{"formula": "hexagonal Ni3 Si1 Ta2", "sg": "P6₃/mmc, hexagonal", "xc": "DFT (PBEsol)", "D_calc [g/cm3]": 12.41, "energy relative to competing phases [meV/atom]": 35, "total density of states (TDOS) at EF [per eV per atom]": 1.30}
{"formula": "Ti4Re3Al", "sg": "Pmmm", "xc": "r2SCAN meta-GGA", "D_calc [g/cm3]": 10.62, "energy relative to competing phases [meV/atom]": 25, "cohesion energy [eV atom⁻¹]": 6.11, "total density of states (TDOS) at EF [per eV per atom]": 0.76}
{"formula": "rhombohedral C2 Hf1 Ti1", "sg": "R3̄m, rhombohedral", "xc": "r2SCAN meta-GGA", "D_calc [g/cm3]": 9.16, "energy relative to competing phases [meV/atom]": 48, "cohesion energy [eV atom⁻¹]": 7.57, "total density of states (TDOS) at EF [per eV per atom]": 0.12}
{"formula": "Fe5Co4", "sg": "I4/mmm", "xc": "r2SCAN meta-GGA", "D_calc [g/cm3]": 8.29, "energy relative to competing phases [meV/atom]": 6, "cohesion energy [eV atom⁻¹]": 4.89, "total density of states (TDOS) at EF [per eV per atom]": 0.33}
{"formula": "tetragonal Au8 La1 Ni4", "sg": "I4/mmm, tetragonal", "xc": "r2SCAN meta-GGA", "D_calc [g/cm3]": 14.98, "energy relative to competing phases [meV/atom]": 42, "cohesion energy [eV atom⁻¹]": 4.06, "total density of states (TDOS) at EF [per eV per atom]": 0.49}
{"formula": "orthorhombic C3 Cr1 Sc3", "sg": "Cmcm, orthorhombic", "xc": "DFT (PBEsol)", "D_calc [g/cm3]": 4.07, "energy relative to competing phases [meV/atom]": 52, "total density of states (TDOS) at EF [per eV per atom]": 0.63}
{"formula": "LiMoS2", "sg": "P-1", "xc": "r2SCAN meta-GGA", "D_calc [g/cm3]": 4.50, "energy relative to competing phases [meV/atom]": 12, "cohesion energy [eV atom⁻¹]": 4.42}
{"formula": "trigonal Ge2 O6 Zr1", "sg": "P3̄1m, trigonal", "xc": "r2SCAN meta-GGA", "D_calc [g/cm3]": 5.85, "energy relative to competing phases [meV/atom]": 32, "cohesion energy [eV atom⁻¹]": 5.80}
{"formula": "cubic Ba3 F3 N1", "sg": "Pm3̄m, cubic", "xc": "r2SCAN meta-GGA", "D_calc [g/cm3]": 4.77, "energy relative to competing phases [meV/atom]": 131, "cohesion energy [eV atom⁻¹]": 4.70}
{"formula": "monoclinic K1 O1 Rb6", "sg": "C2/c, monoclinic", "xc": "r2SCAN meta-GGA", "D_calc [g/cm3]": 1.76, "energy relative to competing phases [meV/atom]": 16, "cohesion energy [eV atom⁻¹]": 1.43, "total density of states (TDOS) at EF [per eV per atom]": 0.57}
{"formula": "hexagonal In1 Mg1 Y1", "sg": "P6₃/mmc, hexagonal", "xc": "r2SCAN meta-GGA", "D_calc [g/cm3]": 5.06, "energy relative to competing phases [meV/atom]": 63, "cohesion energy [eV atom⁻¹]": 3.20, "total density of states (TDOS) at EF [per eV per atom]": 0.18}
{"formula": "orthorhombic Hf1 P2 S6", "sg": "Fdd2, orthorhombic", "xc": "r²SCAN+rVV10", "D_calc [g/cm3]": 3.06, "energy relative to competing phases [meV/atom]": -19, "cohesion energy [eV atom⁻¹]": 4.36}
{"formula": "cubic Nb1 Ru2 Tb1", "sg": "Fm3̄m, cubic", "xc": "r2SCAN meta-GGA", "D_calc [g/cm3]": 10.85, "energy relative to competing phases [meV/atom]": 68, "total density of states (TDOS) at EF [per eV per atom]": 0.19}
{"formula": "Ti4GaN2", "sg": "P63/mmc", "xc": "r2SCAN meta-GGA", "D_calc [g/cm3]": 5.41, "cohesion energy [eV atom⁻¹]": 5.81, "total density of states (TDOS) at EF [per eV per atom]": 0.737}
{"formula": "rhombohedral Ag15 Na2 Sr2", "sg": "R3̄m, rhombohedral", "xc": "r2SCAN meta-GGA", "D_calc [g/cm3]": 7.83, "energy relative to competing phases [meV/atom]": 8, "cohesion energy [eV atom⁻¹]": 2.70, "total density of states (TDOS) at EF [per eV per atom]": 0.28}
{"formula": "orthorhombic Cu2 Mg1 Se4 Si1", "sg": "Pmn2₁, orthorhombic", "expt.": "density 4.676 g/cm³ (orthorhombic, single crystal, calculated from X-ray cell)", "xc": "r²SCAN+rVV10", "D_calc [g/cm3]": 4.74, "energy relative to competing phases [meV/atom]": 22, "cohesion energy [eV atom⁻¹]": 3.84}
{"formula": "tetragonal Ca2 N2 Zn1", "sg": "I4/mmm, tetragonal", "xc": "r2SCAN meta-GGA", "D_calc [g/cm3]": 3.61, "energy relative to competing phases [meV/atom]": -120, "cohesion energy [eV atom⁻¹]": 3.91}
{"formula": "tetragonal Fe5 Ga2 Si1", "sg": "I4/mmm, tetragonal", "xc": "r2SCAN meta-GGA", "D_calc [g/cm3]": 7.58, "energy relative to competing phases [meV/atom]": 46, "cohesion energy [eV atom⁻¹]": 4.33, "total density of states (TDOS) at EF [per eV per atom]": 0.54}
{"formula": "rhombohedral P2 Sr1 Zr1", "sg": "R3̄m, rhombohedral", "xc": "HSE06 hybrid DFT", "D_calc [g/cm3]": 4.37, "energy relative to competing phases [meV/atom]": -4}
{"formula": "monoclinic As3 Cd2 P1 Si2", "sg": "C2, monoclinic", "xc": "r2SCAN meta-GGA", "D_calc [g/cm3]": 4.80, "energy relative to competing phases [meV/atom]": 3, "cohesion energy [eV atom⁻¹]": 3.16}
{"formula": "orthorhombic S4 Y3", "sg": "Cmmm, orthorhombic", "xc": "r2SCAN meta-GGA", "D_calc [g/cm3]": 3.90, "energy relative to competing phases [meV/atom]": 10, "cohesion energy [eV atom⁻¹]": 5.83, "total density of states (TDOS) at EF [per eV per atom]": 0.23}
{"formula": "monoclinic In2 O7 Ti2", "sg": "C2/m, monoclinic", "xc": "r2SCAN meta-GGA", "D_calc [g/cm3]": 4.82, "energy relative to competing phases [meV/atom]": 33, "cohesion energy [eV atom⁻¹]": 5.72}
{"formula": "Zr2CoNi", "sg": "Fm-3m", "xc": "r2SCAN meta-GGA", "D_calc [g/cm3]": 7.57, "energy relative to competing phases [meV/atom]": 86, "cohesion energy [eV atom⁻¹]": 5.47, "total density of states (TDOS) at EF [per eV per atom]": 0.78}
{"formula": "Hf3W2MoB4", "sg": "Amm2", "xc": "r2SCAN meta-GGA", "D_calc [g/cm3]": 13.58, "energy relative to competing phases [meV/atom]": 95, "cohesion energy [eV atom⁻¹]": 7.14, "total density of states (TDOS) at EF [per eV per atom]": 0.27}
{"formula": "cubic Mo3 N1 Zn2", "sg": "P4₁32, cubic", "xc": "HSE06 hybrid DFT", "D_calc [g/cm3]": 9.34, "energy relative to competing phases [meV/atom]": 35}
{"formula": "BiInO4", "sg": "Cmmm", "xc": "r²SCAN+rVV10", "D_calc [g/cm3]": 8.11, "energy relative to competing phases [meV/atom]": 22, "cohesion energy [eV atom⁻¹]": 4.13, "total density of states (TDOS) at EF [per eV per atom]": 0.01}
{"formula": "cubic Mn12 Ru17", "sg": "I4̄3m, cubic", "xc": "r2SCAN meta-GGA", "D_calc [g/cm3]": 10.21, "energy relative to competing phases [meV/atom]": 152, "cohesion energy [eV atom⁻¹]": 4.98, "total density of states (TDOS) at EF [per eV per atom]": 0.90}
{"formula": "tetragonal O6 Sn2 Zr1", "sg": "P4₂/mnm, tetragonal", "xc": "r2SCAN meta-GGA", "D_calc [g/cm3]": 6.32, "energy relative to competing phases [meV/atom]": 46, "cohesion energy [eV atom⁻¹]": 5.66}
{"formula": "tetragonal Ga1 Ge1 Hf4", "sg": "I422, tetragonal", "xc": "r2SCAN meta-GGA", "D_calc [g/cm3]": 12.22, "energy relative to competing phases [meV/atom]": -15, "cohesion energy [eV atom⁻¹]": 5.97, "total density of states (TDOS) at EF [per eV per atom]": 0.56}
{"formula": "triclinic C4 Hf4 Zr1", "sg": "P1̄, triclinic", "xc": "r2SCAN meta-GGA", "D_calc [g/cm3]": 11.24, "energy relative to competing phases [meV/atom]": 10, "cohesion energy [eV atom⁻¹]": 7.84, "total density of states (TDOS) at EF [per eV per atom]": 0.26}
{"formula": "orthorhombic holmium aluminate", "sg": "Pnma, orthorhombic", "xc": "r2SCAN meta-GGA", "D_calc [g/cm3]": 7.91, "energy relative to competing phases [meV/atom]": -4}
{"formula": "alpha-V₃S", "xc": "r2SCAN meta-GGA", "D_calc [g/cm3]": 6.15, "energy relative to competing phases [meV/atom]": 43, "cohesion energy [eV atom⁻¹]": 4.86, "total density of states (TDOS) at EF [per eV per atom]": 0.76}